Calculated properties

AsFBr2 (space group Cm)
functional: DFT-LDA
calculated band-gap energy: 2.8 eV

AgC₄N₃ (space group Ima2), (010)-plane biaxial strain: +1.6%
functional: LC-ωPBE
calculated band-gap energy: 10.1 eV

magnesium iron germanide (Mg₂Fe₃Ge) (space group R-3m)
functional: AM05+SOC
calculated band-gap energy: 0.0 eV

In₅GaP₂As₄ (space group P4mm), P = 3 GPa
functional: hybrid DFT (HSE06)
calculated band-gap energy: 0.0 eV

Mg₃S₂Se (space group P-4m2)
functional: PBEsol0
calculated band-gap energy: 4.5 eV

K2TeBrCl5 (space group I4mm)
functional: evGW0@r2SCAN
calculated band-gap energy: 4.1 eV

Ta-Ru-Co-Ni compound Ta₂Ru₄CoNi (space group P4/mmm)
functional: HSEsol
calculated band-gap energy: 0.0 eV

Zn₃P₂O₈ (space group P-1)
functional: DFT (PBEsol)
calculated band-gap energy: 3.2 eV